DFT results

Within RPBE, bcc Mo symmetric tilt Σ9 (114)/[1-10] GB with Pt solute (solute coverage of one atom per 0.84 nm²) (remark: only its sign in r2SCAN was checked against measurements) is found to have a Rice-Wang change in the work of separation per solute atom (negative if embrittling) (solute at its most stable site on either fracture surface) of -0.50 eV.
Within DFT-PBEsol, S substituting for Ru at the Σ3 (111)[1-10] symmetric tilt grain boundary in RuAl with the CsCl structure (solute coverage of one atom per 0.62 nm²) (remark: not checked against measurements; the fracture surfaces are metastable) is found to have a Rice-Wang change in the work of separation per solute atom (negative if embrittling) (solute at its most stable site on either fracture surface) of -2.72 eV.